| Compound | Space group | System | Theory | Remark | Result |
|---|---|---|---|---|---|
| La4Cu2O | I4/mmm | F substituting for O, 1 in 5 | SevenNet-0 (machine-learned potential) | doubtful: it relaxed to a cell whose proportions differ from the given one's by over 8% | substitution energy 0.79 eV |
| ZrSHBr | R3m | sheet, 1 layer | LDA | doubtful | EA 4.84 eV |